DFT results

formula, symmetry, system, functional, result
Hf2TaC3, P-3m1, -, rev-vdW-DF2, electronic density of states near the Fermi level (within about 0.2 eV) 0.227 states/eV per atom
VAl, Pmma, -, GGA-PBEsol, electronic density of states near the Fermi level (within about 0.2 eV) 0.876 states/eV per atom; average band velocity magnitude at EF 2.471 10⁵ m/s; total-energy difference E − E_Cmmm 18.07 meV/atom
NbBSe, R-3m, "uniaxially strained by +1.5% along [1-100], zero transverse strain", optB88-vdW, electronic density of states near the Fermi level (within about 0.2 eV) 0.227 states/eV per atom
Au2ScBO4, I-4, -, GGA-PBEsol, electronic density of states near the Fermi level (within about 0.2 eV) 0.245 states/eV per atom
Co3Ga2Ge2, Immm, -, DFT-LDA, electronic density of states near the Fermi level (within about 0.2 eV) 0.551 states/eV per atom
Y2C, P63/mmc, -, HISS, electronic density of states near the Fermi level (within about 0.2 eV) 0.429 states/eV per atom
Sn5Si2C, P3m1, -, GGA-PBEsol, electronic density of states near the Fermi level (within about 0.2 eV) 0.270 states/eV per atom
ScTiPt4Al2, P4/mmm, -, HSE, electronic density of states near the Fermi level (within about 0.2 eV) 0.386 states/eV per atom
CaYSn2, P4/mmm, -, r2SCAN-L, electronic density of states near the Fermi level (within about 0.2 eV) 0.580 states/eV per atom; average band velocity magnitude at EF 6.533 10⁵ m/s
Hf2InN, P6_3/mmc, -, OFR2, electronic density of states near the Fermi level (within about 0.2 eV) 0.351 states/eV per atom
D022 tantalum trialuminide, -, "(001) biaxial strain, ε = +2%", r²SCAN, "electronic density of states near the Fermi level (within about 0.2 eV) 0.154 states/eV per atom; average band velocity magnitude at EF 3.173 10⁵ m/s; E_strain 12.86 meV/atom; average in-plane normal stress (+ tensile, − compressive) 6.312 GPa"
NbCuNi6, Cmmm, at 2 GPa, WC, electronic density of states near the Fermi level (within about 0.2 eV) 1.067 states/eV per atom